First-principles data

gaseous Ti(allyl)Cl3⁻, doublet, anion of: (allyl)trichlorotitanium / ωB97X-D3(BJ) / smallest Cl-Ti-allyl angle 103 degrees / largest Cl-Ti-allyl angle 117 degrees